At the HSE06@PBE level, Ba2AlNbO6 in Fm-3m shows a calculated band gap of 4.87 eV.

According to WC, AgAuCd2Bi2 in R3m (+1% biaxial strain in the (0001) plane) has a density of states N(E) averaged over approximately EF ± 0.2 eV of 0.362 states/eV per atom.

At the PW91 level, BaPbTi2O6 in P4/mmm shows a mean atomic volume of 12.8 Å^3/atom.

At the rigid-ion Morse (force field) level, Ti2Sn3O10 in P-421m shows a lowest zone-center optical phonon frequency (negative if imaginary) of 91.44 cm-1.

According to PBEsol, Ge2Sb2Te5 in Cm (-3% biaxial strain in the (001) plane) has a mean atomic volume of 28.5 Å^3/atom.

At the PBE level, In2GaAl3N6 in P31m (+1.2% uniaxial strain along [0001]) shows a reciprocal of the direction-averaged inverse hole effective mass of 0.445 m_0, an E(ε) − E(0) of 1.551 meV/atom and an axial stress under uniaxial loading (tensile positive) of 3.415 GPa.

According to WC, Hf3TiC4 in Cmmm (+3% shear strain between [010] and [100]) has a density of states N(E) averaged over approximately EF ± 0.2 eV of 0.148 states/eV per atom.

According to HSEsol, a two-dimensional crystal of ZrS2 has a calculated band gap of 1.84 eV.

At the PBEsol level, HfW2CN2 in P-3m1 shows a mean atomic volume of 10.5 Å^3/atom.

At the PBE level, ZrTi3O8 in C222 (+0.8% biaxial strain in the (010) plane) (remark: doubtful) shows a reciprocal of the direction-averaged inverse hole effective mass of 2.412 m_0.

According to r²SCAN, Ge2SnZrO6 in Fm-3m has an E_form of -1.63 eV/atom.

At the PBE level, Nb3W3Zn4 in Amm2 shows a mass density of 11.50 g/cm^3, a mean nearest-neighbor separation of 2.499 Å, an a-axis length of 3.431 Å, a lattice parameter b of 9.584 Å, a c-axis lattice parameter of 9.587 Å and a ⟨d⟩ from the Nb site to its 6 NNs of 2.654 Å.

According to PBE, SnGe2STe2 in Cm (-1% uniaxial strain along [010]) has a me* of 0.22 m_0.

According to r2SCAN+D3(BJ), wurtzite MgO (+2% biaxial strain in the (10-10) plane, other dimensions held) has an E(ε) − E(0) of 6.631 meV/atom and a mean biaxial stress (tension positive) of 5.070 GPa.

At the PBEsol level, TaVO4 in P-421m (spins alternating (100) planes) shows a mean atomic volume of 10.9 Å^3/atom.

According to PBEsol, MnTe in P63/mmc (-0.5% biaxial strain in the (0001) plane) (remark: doubtful) has a density of states N(E) averaged over approximately EF ± 0.2 eV of 0.403 states/eV per atom.

At the PBE level, In2PSb in R3m (-2% biaxial strain in the (0001) plane) shows a density of states N(E) averaged over approximately EF ± 0.2 eV of 0.060 states/eV per atom, an E(ε) − E(0) of 7.641 meV/atom and a mean biaxial stress (tension positive) of -2.010 GPa.

According to LDA, a sheet of MoS2 (+0.5% uniaxial strain along a shortest lattice vector) has an ionization potential of 6.03 eV.

In experiments on CoPd (Fm-3m), the saturation moment per atom is 1.16 μB (extrapolated to 0 K and infinite field, magnetic induction). According to LDA, CoPd in Pm-3m has a total magnetic moment per atom of 1.09 μB/atom.

According to PBEsol, VSe in Fm-3m (remark: not the ground state) has a density of states N(E) averaged over approximately EF ± 0.2 eV of 1.515 states/eV per atom, a mean carrier speed at the Fermi energy of 2.041 10⁵ m/s, a spin polarization P close to the Fermi level of 82.99 %, a shear modulus (VRH average) of 17.22 GPa, a polycrystalline Young's modulus (Hill) of 48.18 GPa and an elastic modulus C11 of 185.1 GPa.

At the r²SCAN level, Mo2S2SeTe in P3m1 shows a reciprocal of the direction-averaged inverse hole effective mass of 0.902 m_0.

At the r²SCAN level, WP in P-6m2 (on the lattice of NbP) (remark: without LO-TO splitting) shows a maximum zone-center phonon frequency (no LO-TO splitting) of 345 cm-1.

At the LDA level, HfZr3Se8 in P-3m1 (+0.5% biaxial strain in the (0001) plane) shows an E(ε) − E(0) of 0.552 meV/atom and a mean biaxial stress (tension positive) of 0.736 GPa.

According to PBEsol, Cs3Tl2Cl5 in P4/mmm has a me* of 0.45 m_0.